| compound | symmetry | functional | result |
|---|---|---|---|
| Zr4C5 (zirconium carbide) | I4/m | PBEsol | elastic constant C33 377.1 GPa; elastic constant C44 75.97 GPa; Poisson's ratio (Voigt–Reuss–Hill average) 0.294; speed of sound (longitudinal, polycrystalline) 7.168 km/s; aggregate shear-wave velocity V_S 3.871 km/s; Debye temperature (elastic) 533.3 K |
| SrCaAuP (strontium calcium gold phosphide) | F-43m | PBEsol | average electron effective mass 0.13 m₀ |